First-principles data

the reaction CO2* → CO* + O* on Ru/Si-terminated CsCl-type RuSi(110) precovered with 6.2 CO per nm² (simulation cell of 0.97 nm² in the surface plane) was studied in rev-vdW-DF2, where its r(C···O) of the scissile bond in the transition structure equals 1.65 angstrom, its rigid-slab imaginary frequency at the first-order saddle point, given as a positive number equals 223 cm^-1, its total net Bader charge of the adsorbed species in the TS geometry equals -1.24 e and its E_ZPE(TS) − E_ZPE(IS) equals -0.06 eV. the surface reaction HCOOH_ads → HCO_ads + OH_ads on Rh(211) with a Cl precoverage of 5.6 × 10¹⁴ atoms/cm² (simulation cell of 1.07 nm² in the surface plane) was studied in rev-vdW-DF2 (remark: the barrier may be too high, as the path starts above the reactants' lowest state; the layer rearranges into a higher form than its reference, and a lower one may exist), where its r(C···O) of the scissile bond in the transition structure equals 2.09 angstrom, its rigid-slab imaginary frequency at the first-order saddle point, given as a positive number equals 205 cm^-1, its total net Bader charge of the adsorbed species in the TS geometry equals -0.50 e and its E_ZPE(TS) − E_ZPE(IS) equals -0.08 eV. HCOOH* → HCO* + OH* on the Ir(111) surface with 1.9 (Cp) nm⁻² preadsorbed (simulation cell of 1.61 nm² in the surface plane) was studied in rev-vdW-DF2 (remark: the layer has a lower arrangement that the search missed), where its r(C···O) of the scissile bond in the transition structure equals 1.91 angstrom, its rigid-slab imaginary frequency at the first-order saddle point, given as a positive number equals 236 cm^-1, its total net Bader charge of the adsorbed species in the TS geometry equals -0.67 e and its E_ZPE(TS) − E_ZPE(IS) equals -0.02 eV. the breakup of surface-bound HCOOH into adsorbed HCO and OH fragments on the (0001) face of ruthenium already carrying 2.9 CH2CHCH2 per square nanometer (simulation cell of 1.02 nm² in the surface plane) was studied in rev-vdW-DF2, where its r(C···O) of the scissile bond in the transition structure equals 1.94 angstrom, its rigid-slab imaginary frequency at the first-order saddle point, given as a positive number equals 263 cm^-1, its total net Bader charge of the adsorbed species in the TS geometry equals -0.84 e and its E_ZPE(TS) − E_ZPE(IS) equals -0.04 eV. Within rev-vdW-DF2, the reaction HCOOH* → HCO* + OH* on Mo(321) precovered with 2.7 CH2CHCH2 per nm² (1.11 nm² cell) is found to have a r(C···O) of the scissile bond in the transition structure of 1.70 angstrom, a rigid-slab imaginary frequency at the first-order saddle point, given as a positive number of 302 cm^-1, a total net Bader charge of the adsorbed species in the TS geometry of -1.19 e and an E_ZPE(TS) − E_ZPE(IS) of -0.03 eV. Within rev-vdW-DF2, the elementary step CHOH* + * → CH* + OH* on Al-terminated Ni2Al3(10-11) is found to have a r(C···O) of the scissile bond in the transition structure of 1.90 angstrom, a rigid-slab imaginary frequency at the first-order saddle point, given as a positive number of 349 cm^-1, a total net Bader charge of the adsorbed species in the TS geometry of -1.79 e and an E_ZPE(TS) − E_ZPE(IS) of -0.07 eV.